At the r2SCAN ΔSCF level, amorphous In-Ga-Zn oxide (In:Ga:Zn = 3:2:1) (defect-free, quenched sample 8) (remark: such values missed their lab check; a learned potential made the glass) shows a change in the mean binding-energy difference O 1s less In 3d (relative to crystalline In2O3) of 0.18 eV, a change in the mean binding-energy difference O 1s less Ga 2p (relative to crystalline β-Ga2O3) of -0.28 eV and a change in the mean binding-energy difference O 1s less Zn 2p (relative to crystalline ZnO) of -0.28 eV.